B2GP-PLYP-D3(BJ)//ωB97X-D3(BJ) gives gaseous CoO(OH) (name: hydroxooxocobalt) (remark: not checked against measurements; the double hybrid and the other functionals disagree) an IP_vert of 11.58 eV.
ωB97M-V//ωB97X-D3(BJ) predicts that gaseous MoMe5 (name: pentamethylmolybdenum) (remark: not checked against measurements) has an IP_vert of 7.14 eV, an adiabatic IE with rearrangement upon ionization of 6.43 eV, an EA (vertical) of 0.35 eV, an adiabatic electron affinity (AEA) of 1.29 eV and a vertical electron detachment energy of the anion of 2.32 eV.
PBE0-D3(BJ)//ωB97X-D3(BJ) gives gaseous SiH3(dmae) (name: (2-dimethylaminoethoxy)silane) (remark: not checked against measurements) an IP_vert of 8.49 eV and an adiabatic IE with rearrangement upon ionization of 7.43 eV.
ωB97M-V//ωB97X-D3(BJ) gives gaseous AlMe2(OH) (name: hydroxodimethylaluminium) (remark: not checked against measurements) an IP_vert of 9.96 eV and an IE_ad of 9.18 eV.
B2GP-PLYP-D3(BJ)//ωB97X-D3(BJ) gives gaseous Mo(O)H (name: hydridooxomolybdenum) (remark: not checked against measurements) an IP_vert of 7.98 eV and an IE_ad of 7.78 eV.
ωB97M-V//ωB97X-D3(BJ) gives gaseous SbH2(NH2) (name: amidodihydridoantimony) (remark: not checked against measurements) an IP_vert of 9.57 eV and an IE_ad of 8.56 eV.
ωB97M-V//ωB97X-D3(BJ) gives gaseous SiCl2(PMe3) (name: dichloro(trimethylphosphine)silicon) (remark: not checked against measurements) an IP_vert of 7.82 eV, an IE_ad of 7.16 eV, an adiabatic electron affinity (AEA) of 0.13 eV and a vertical electron detachment energy of the anion of 2.03 eV.
ωB97M-V//ωB97X-D3(BJ) predicts that gaseous AuF2 (name: gold difluoride) (remark: not checked against measurements; not a one-electron transition, so may not be a spectrum's first strong band) has an IP_vert of 12.20 eV.
r2SCAN-D4//ωB97X-D3(BJ) predicts that gaseous TaCl2I (name: dichloroiodotantalum) (remark: not checked against measurements; a ground state's spin is unsure) has an IP_vert of 7.40 eV, an IE_ad of 7.23 eV and an adiabatic electron affinity (AEA) of 1.56 eV.
r2SCAN-D4//ωB97X-D3(BJ) gives gaseous Cu(thd) (name: (2,2,6,6-tetramethyl-3,5-heptanedionato)copper) (remark: not checked against measurements; the double hybrid and the other functionals disagree) an IP_vert of 7.23 eV and an IE_ad of 6.97 eV.
r2SCAN-D4//ωB97X-D3(BJ) gives gaseous VMe (name: methylvanadium) (remark: not checked against measurements) an IP_vert of 7.03 eV, an EA (vertical) of 0.45 eV, an adiabatic electron affinity (AEA) of 0.46 eV and a vertical electron detachment energy of the anion of 0.47 eV.
PBE0-D3(BJ)//ωB97X-D3(BJ) predicts that gaseous LaO (name: lanthanum monoxide) (remark: not checked against measurements) has an IP_vert of 5.43 eV, an IE_ad of 5.28 eV and an EA (vertical) of 0.95 eV.
PBE0-D3(BJ)//ωB97X-D3(BJ) gives gaseous TeCl(SH) (name: chloro(sulfanyl)tellurium) (remark: not checked against measurements) an IP_vert of 8.72 eV, an IE_ad of 8.51 eV, an EA (vertical) of 0.64 eV, an adiabatic electron affinity (AEA) of 2.03 eV and a vertical electron detachment energy of the anion of 3.35 eV.
ωB97M-V//ωB97X-D3(BJ) gives gaseous Ge(NH2)4 (name: tetraaminogermane) (remark: not checked against measurements) an IP_vert of 9.28 eV and an IE_ad of 8.58 eV.
ωB97M-V//ωB97X-D3(BJ) predicts that gaseous c-C4H2F4 (name: 3,3,4,4-tetrafluorocyclobutene) has an IP_vert of 11.79 eV and an adiabatic electron affinity (AEA) of 0.04 eV.
B2GP-PLYP-D3(BJ)//ωB97X-D3(BJ) gives gaseous SiF3(SMe) (name: trifluoro(methanethiolato)silane) (remark: not checked against measurements) an IP_vert of 10.21 eV, an IE_ad of 9.73 eV, an adiabatic electron affinity (AEA) with the anion as a loose complex of fragments of 0.73 eV and a vertical detachment energy of the anion (weakly bound fragments) of 4.31 eV.
ωB97M-V//ωB97X-D3(BJ) gives gaseous HfF4(NMe3) (name: tetrafluoro(trimethylamine)hafnium) (remark: not checked against measurements) an IP_vert of 10.83 eV and an adiabatic ionization energy (cation is a weakly bound complex of fragments) of 8.76 eV.
PBE0-D3(BJ)//ωB97X-D3(BJ) predicts that gaseous Re(OH) (name: hydroxorhenium) (remark: not checked against measurements) has an IP_vert of 7.63 eV, an IE_ad of 7.57 eV, an EA (vertical) of 0.58 eV, an adiabatic electron affinity (AEA) of 0.72 eV and a vertical electron detachment energy of the anion of 1.10 eV.
ωB97M-V//ωB97X-D3(BJ) gives gaseous AlH2(OEt) (name: ethoxodihydridoaluminium) (remark: not checked against measurements) an IP_vert of 10.42 eV, an IE_ad of 9.57 eV, an adiabatic electron affinity (AEA) of 0.02 eV and a vertical electron detachment energy of the anion of 0.79 eV.
CCSD(T)//ωB97X-D3(BJ) predicts that gaseous OsOF3 (name: trifluorooxoosmium) (remark: not checked against measurements) has an IP_vert of 11.37 eV, an IE_ad of 10.70 eV, an EA (vertical) of 3.06 eV, an adiabatic electron affinity (AEA) of 3.57 eV and a vertical electron detachment energy of the anion of 3.83 eV.
CCSD(T)//ωB97X-D3(BJ) gives gaseous Al(SH)3 (name: tris(sulfanyl)aluminium) (remark: not checked against measurements) an IP_vert of 10.12 eV, an IE_ad of 9.60 eV, an adiabatic electron affinity (AEA) of 0.82 eV and a vertical electron detachment energy of the anion of 2.03 eV.
ωB97M-V//ωB97X-D3(BJ) predicts that gaseous TeHMe (name: hydrido(methyl)tellurium) (remark: not checked against measurements) has an IP_vert of 8.35 eV and an IE_ad of 8.33 eV.
ωB97M-V//ωB97X-D3(BJ) predicts that gaseous SnMe2(OMe) (name: methoxodimethyltin) (remark: not checked against measurements) has an IP_vert of 7.50 eV, an IE_ad of 6.52 eV, an EA (vertical) of 1.27 eV, an adiabatic electron affinity (AEA) of 1.94 eV and a vertical electron detachment energy of the anion of 2.47 eV.
r2SCAN-D4//ωB97X-D3(BJ) gives gaseous GaMe2(Me-amd) (name: (N,N'-dimethylacetamidinato)dimethylgallium) (remark: not checked against measurements) an IP_vert of 7.48 eV and an IE_ad of 7.18 eV.